ZnP₂O₆(001) slab in C2/c, monoclinic, 4.7 Å slab by PBE0@PBE => electron affinity 4.62 eV
Ta₂O₅(010) slab in Cmmm, orthorhombic, 19.7 Å slab by GGA-PBE => electron affinity 4.63 eV [expt.: Ta2O5 (phase not stated): electron affinity 3.3 eV]
InGaAlP3 in Cm, (010) surface, 6.0 Å film by GGA-PBE => electron affinity 4.79 eV
ordered Ge₀.₅Si₀.₅O₂(010) slab in Cmmm, orthorhombic, 12.4 Å slab by GGA-PBEsol => electron affinity 5.91 eV
InAs, (110)-oriented film, ~9 Å thick by PBE0@PBE => electron affinity 3.53 eV
wurtzite AlN in P63mc, (10-10) surface, 10.7 Å film by PBE+D3(BJ) => electron affinity 2.87 eV [expt.: AlN (wurtzite, P63mc): electron affinity 1.9 eV (298 K)]
ordered Hf₀.₅Ti₀.₅O₂(001) slab in P2/c, monoclinic, 10.3 Å slab by GGA-PBE => electron affinity 3.82 eV
MgScGaO4 in R3m, (11-20) surface, 8.2 Å film by RPBE => electron affinity 2.19 eV
InGaPAs(112̄0) slab in R3m, rhombohedral, 10.4 Å slab by HSE06@PBE => electron affinity 3.87 eV
NaNbO3 in R3c, (11-20) surface, 11.0 Å film by GGA-PBE => electron affinity 3.78 eV
In₄AlP₃Sb₂(010) slab in Cm, monoclinic, 6.4 Å slab by GGA-PBEsol => electron affinity 4.63 eV
ordered Si₀.₅Ge₀.₅(112̄0) slab in P3m1, trigonal, film thickness: 7.9 Å, termination: H by PBEsol0 => electron affinity 2.88 eV
Si(001) slab, film thickness: 5.5 Å, termination: H by optB88-vdW => electron affinity 3.30 eV
ordered SnS₀.₅Se₀.₅(112̄0) slab in R3̄m, rhombohedral, 8.3 Å slab by GGA-PBE => electron affinity 3.75 eV
Si₃GeSn₂(112̄0) slab in P3m1, trigonal, film thickness: 8.2 Å, termination: H by r²SCAN => electron affinity 3.43 eV
rock-salt LiCl(110) slab, 16.1 Å slab by GGA-PBEsol => electron affinity 1.47 eV
delafossite LaCuO₂(112̄0) slab in R3̄m, rhombohedral, 5.7 Å slab by PBE+U+D3(BJ) => electron affinity 1.10 eV
SrCaF4 in P4/mmm, (101) surface, 12.9 Å film by GGA-PBEsol => electron affinity 1.27 eV
Ga5P3As2 in R3m, (11-20) surface, 5.9 Å film by LDA => electron affinity 5.10 eV
In₈Se₄TeS₃, 2D form by GGA-PBE => electron affinity 4.46 eV
wurtzite ZnTe in P63mc, (11-20) surface, 10.7 Å film by GGA-PBEsol => electron affinity 3.33 eV [expt.: ZnTe (F-43m): electron affinity 3.5 eV (approximate value)]
NbVO₅(010) slab in Cm, monoclinic, 7.4 Å slab by r²SCAN => electron affinity 4.96 eV
LaYO₃(112̄0) slab in P3m1, trigonal, 3.8 Å slab by optB88-vdW => electron affinity 1.82 eV
GaBi, (110)-oriented film, roughly 9 Å in thickness, outermost Bi sites occupied by As by LDA => electron affinity 4.72 eV